Calculated properties

With rev-vdW-DF2, we obtain for the dissociation of adsorbed Al(CH$_{3}$)$_{2}$F into adsorbed Al(CH$_{3}$)F and CH$_{3}$ on the Al-terminated Al$_{3}$Ta(110) surface (remark: the saddle has no imaginary mode on a rigid slab) a Al-C distance in the transition state (breaking bond) of 3.52 Å, a net Bader charge on the adsorbate in the transition state of -1.14 e and a zero-point correction to the forward barrier of -0.05 eV. Calculations on a defect pair of Al at the Hf position and an O-site vacancy in m-hafnium oxide (charge +2, spin 1/2, on the O site with 3 Hf at a mean 2.08 Å, about C1 symmetry, nucleus: Hf with 6 O at 2.02 to 2.18 Å, 2.13 Å from the atom with the most spin) with r²SCAN on HSE06 geometries (remark: the isotropic part lacks core polarization) yield an isotropic ¹⁷⁷Hf hyperfine coupling a of -23.1 MHz and an axial ¹⁷⁷Hf hyperfine coupling b (A∥ = a + 2b) of -0.78 MHz. Calculations on the etch step (*O)3Si(OH) + HCl(g) → (*O)2SiCl(OH) + *OH (HCl breaking the Si-O back bond) on amorphous SiO2 with 4.1 OH per nm² (at a site where one Si atom starts bonded to O at 1.59, O at 1.61, O at 1.64, O at 1.65 Å, 1.45 nm² cell) with ωB97M-V//r²SCAN+rVV10 (remark: r2SCAN+rVV10 missed its lab check on barriers; one patch of a glass that a learned potential made; one site of one small amorphous model; the surface is metastable, as it has a lower form) yield an activation barrier (from the adsorbed state) of 1.22 eV, a transition-state energy (relative to the separated reactants) of 0.81 eV and a reverse barrier of 0.27 eV. With HSE06, we obtain for a defect pair of B at the Ga position and a Ga-site vacancy in gallium nitride (charge -2, spin 1/2, about C1 symmetry, nucleus: Ga with 4 N at 1.93 to 2.00 Å, 2.0 Å from the atom with the most spin) (remark: the sign means little, as η is near 1) a quadrupole coupling eQVzz/h of ⁶⁹Ga of -17.1 MHz and a field-gradient asymmetry η of 0.98. Calculations on Al on Si's site next to interstitial F in diamond cubic Si (space group Fd-3m) (in its lowest form at each charge) with HSE06 yield a relaxation volume (charge 0) of 17.5 Å³, a slope of the formation energy with tensile biaxial strain in the (001) plane (charge 0) of -135 meV/%, a slope of the formation energy with tensile strain under uniaxial stress along [110] (charge 0, minimum over orientations) of -95 meV/% and a slope of the formation energy with tensile strain under uniaxial stress along [110] (charge 0, maximum over orientations) of -31 meV/%. Calculations on an O atom (bonded to 4 In; 3.00 Å from the defect) at an O vacancy holding one H (charge +1; as H on metal; the missing O was bonded to 3 In; nearest metals In at 2.1 Å, In at 2.3 Å, In at 2.6 Å, In at 2.9 Å and In at 3.3 Å) in amorphous InGaZnO_x (In/Ga/Zn molar ratio 5/1/6) with r2SCAN (remark: such values missed their lab check; a learned potential made the glass) yield a quadrupole coupling C_Q of ¹⁷O of -1.62 MHz and a field-gradient asymmetry η of 0.51. With rev-vdW-DF2, we obtain for pseudomorphic Ir/W(100) (remark: the same calculation in r2SCAN+rVV10 missed its lab check on wetting) an energy per atom to add monolayer 1 from the unstrained bulk metal (negative if it wets) of -0.97 eV, an energy per atom to add monolayer 2 from the unstrained bulk metal of 0.78 eV, an energy per atom to add monolayer 3 from the unstrained bulk metal of 0.52 eV, a change in surface energy from the first monolayer, against the bulk metal of -1.54 J/m², a binding energy per atom of the first monolayer against free atoms (positive if bound) of 8.68 eV and an energy per atom to bury the first monolayer under the substrate's top layer of 1.30 eV. Calculations on P at the Al position in copper dialuminide (space group I4/mcm) with r2SCAN (remark: not checked against measurements) yield a formation energy relative to that of P's most stable site (extreme Cu-rich limit, where a native defect costs no energy) of 0.00 eV, a formation energy relative to that of P's most stable site (extreme Al-rich limit, where a native defect costs no energy) of 0.34 eV and a formation energy relative to that of P's most stable site (chemical potentials midway between their two extremes) of 0.00 eV.